{"formula": "Al3P2As", "sg": "P-4m2", "case": "neutral Al antisite on the As site, supercell of 48 atoms", "xc": "DFT (r2SCAN)", "remark": "doubtful: the moment doesn't fit the electron count, so bands are partly filled on this k-mesh", "calculated energy of the lowest unoccupied state relative to the highest occupied state [eV]": 0.000}
{"formula": "NbWS3Se", "sg": "Pm", "case": "neutral vacant W site, supercell of 36 atoms", "xc": "TASK", "average DOS within approximately ±0.4 eV of the Fermi level [states/eV per atom]": 0.443}
{"formula": "2H-WTe2", "case": "nanosheet, 1 layer thick", "xc": "hybrid DFT (HSE06)", "calculated energy gap [eV]": 1.46, "observed": "WTe2 (1T'): band gap = 0.06 eV (monolayer, film, epitaxial, approximate, spin-orbit gap, STS and ARPES)"}
{"formula": "BaMoSbO6", "sg": "P312", "case": "(11-20) surface, 8.1 Å film", "xc": "DFT-PBEsol", "surface energy γ [J m-2]": 0.52}
{"formula": "Zr2Ge3SiN8", "sg": "Imm2", "case": "neutral vacant N site (next to 3 Ge), supercell of 28 atoms", "xc": "hybrid DFT (HSE06)", "calculated largest gap near EF [eV]": 0.908, "calculated energy of the lowest unoccupied state relative to the highest occupied state [eV]": 0.000}
{"formula": "Au3O4", "sg": "P21/c", "case": "Ag atom occupying an Au lattice site (site 2 of 2), 1/12 substitution", "xc": "hybrid DFT (HSE06)", "remark": "doubtful: it includes the strain energy of another functional's geometry", "substitution energy [eV]": -1.15}
{"formula": "Zr2Au2AlGa", "sg": "P-4m2", "xc": "r²SCAN+D3(BJ)-ATM", "volume per atom [Å3/atom]": 20.5}
{"formula": "SnHgS2", "sg": "R-3m", "case": "(11-20) slab, 3.6 Å thick", "xc": "DFT (r2SCAN)", "surface energy γ [J m-2]": 0.18}